Calculated properties

Crystal; Space group; System; Method; avg. distance from Ni to its 12 NNs [angstrom]; avg. distance from Pd to its 12 NNs [angstrom]
Ag2Cu2NiPdSn2; Pm; 1/1 SL; GGA-PBEsol; 2.787; 2.798